Crystal & Symmetry & System & Method & Energy of adsorption of COOH (r²SCAN meta-GGA) [eV] & Energy of adsorption of HCOO (r²SCAN meta-GGA) [eV] & E$_{ads}$(COOH) − E$_{ads}$(HCOO) (r2SCAN) [eV] \\
\hline
CoTeSe & No. 198 & (100) surface plane, slab: large & r2SCAN meta-GGA & -0.61 & -0.98 & 0.37 \\
Fe$_{3}$MnN$_{4}$ & No. 215 & (110) surface plane, slab: large & r2SCAN meta-GGA & -2.62 & -2.54 & -0.08 \\